DFT results

| Formula | Symmetry | System | Method | Lowest zone-center optical phonon frequency (negative if imaginary) [cm⁻¹] |
|---|---|---|---|---|
| Rb3BAs2 | C2/c | under 4.5 GPa pressure | HSE | 45.99 |
| Bi4Te3O4 | Amm2 | on the lattice of Bi4Se3O4 | r²SCAN | 15.12 |